W3Fe3Ge2 (Pmmm) was studied in SevenNet-0 (machine-learned potential) (remark: doubtful: it relaxed to a cell whose proportions differ from the given one's by over 8%), where its atomic volume equals 13.7 Å³/atom.

A (10$\bar{1}$0)-oriented surface of BaCl$_2$ (barium chloride) (P$\bar{6}$2m) (6.9 Å thick) was studied in GGA-PBE, where its electron affinity (EA) equals 2.19 eV.

Within LDA, a (001) film of ZrO2 (about 14 Å thick) is found to have an E$_{vac}$ − E$_{VBM}$ of 6.28 eV.

A (010)-oriented surface of Ga$_2$AlN$_3$ (Immm) (8.3 Å thick) was studied in LDA, where its electron affinity (EA) equals 4.03 eV.